gas-phase reaction SiH3(iPr-amd) → SiH3 + iPr-amd, iPr-amd: N,N'-diisopropylacetamidinato by PBE0-D3(BJ) -> shortest Si-N distance to the leaving group in the reactant geometry 1.771 Å, longest Si-N bond length to the leaving ligand in the reactant 2.461 Å, total WMBO to the leaving ligand 0.91, k_rel (relaxed force constant) of the bond undergoing dissociation 323 N/m, Q_Bader(L), L = leaving ligand, reactant geometry -0.76 e, vertical electronic dissociation energy (unrelaxed fragments) 423 kJ mol⁻¹